Q: What does r²SCAN give for ZrTiP2O (C2/m, No. 12)?
A: The mean distance from the P site to its first shell of neighbours is 2.572 Å.

Q: What does EAM (force field) give for MgAgNiAl (F-43m, No. 216)?
A: The lowest optical phonon at the zone centre (negative if imaginary) is 120.1 cm⁻¹.

Q: What does r²SCAN give for scheelite CaWO4 (remark: without LO-TO splitting)?
A: The highest zone-center phonon is 926 cm⁻¹.
In experiments on it, the highest zone-centre phonon is 912 cm⁻¹ (scheelite, single crystal, Raman, Ag mode).

Q: What does r²SCAN give for BaReN3 (Cmcm, No. 63)?
A: The volume is 16 Å³ per atom.

Task: estimate the PBEsol result for ordered In0.5Ga0.5Se (P21/m, No. 11) (remark: doubtful: it relaxed to a cell whose proportions differ from the given one's by over 8%).
Answer: mean electronic relative permittivity 10.42 and long-wavelength refractive index (mean over directions) 3.228

Q: What does PBEsol give for HfVSi2O7 (C2, No. 5) (at 4.5 GPa) (remark: without LO-TO splitting)?
A: The highest zone-center phonon is 1188 cm⁻¹.

Q: What does PBEsol give for Nb3Fe (Fm-3m, No. 225) (on the lattice of Nb3Ru)?
A: The lowest optical phonon at the zone centre (negative if imaginary) is 191.1 cm⁻¹.

Task: estimate the N12 result for TiCrSe2 (P-31m).
Answer: magnetic moment 0.4 μB per atom

Task: estimate the HISS result for Sr2Cu2HgO2Se2 (I4/mmm).
Answer: bulk modulus 72 GPa

Task: estimate the SevenNet-0 (machine-learned potential) result for Hg2Mg4S3Se3 (P3m1, No. 156).
Answer: volume 26 Å³ per atom

Q: What does MGGAC give for MgIn2SeS3 (P1, No. 1) (+2.4% uniaxial strain along [100])?
A: The theoretical smallest direct gap is 2.841 eV.

Task: estimate the mBEEF result for CaAg2Te2 (P-3m1, No. 164).
Answer: electron effective mass 0.15 electron masses